r²SCAN+rVV10 run on TiNbSn4 (I4/mcm) finished: N(E) within ~0.4 eV of EF = 0.578 states/eV per atom
r2SCAN run on thiospinel FeLu2S4 finished: degree of spin polarisation around EF = -99.57 %, maximum atom-resolved spin moment = 3.485 Bohr magnetons
HSE06 run on BeCd4Te5 (Cm, monoclinic), S_Te center (next to 1 Be), substituted fraction x = 1/15 finished: theoretical largest spacing between adjacent energy levels near the Fermi level = 1.692 eV, theoretical highest occupied to lowest unoccupied eigenvalue gap = 1.692 eV
r2SCAN run on Ge3IrLa2 (Fmmm, orthorhombic), Mn_Ir center, substituted fraction x = 1/4 finished: substitution energy = 1.35 eV
r2SCAN run on Mg3Y3PdCuAl (P3), neutral Mg interstitial, 27-atom cell finished: maximum host-atom displacement = 2.517 Å
r2SCAN run on Ag6La2Sr (P6/mmm, hexagonal) finished: N(E) within ~0.4 eV of EF = 0.634 states/eV per atom
PBEsol run on Y2IrNi (Amm2), (010) surface, 3.9 Å film finished: N(E) within ~0.2 eV of EF = 0.641 states/eV per atom
MACE-MPA-0+D3(BJ) (machine-learned potential) run on BiMg2N4Sb (Pmn2_1, orthorhombic) (remark: doubtful: it relaxed to a cell whose proportions differ from the given one's by over 8%) finished: E_f = -0.26 eV/atom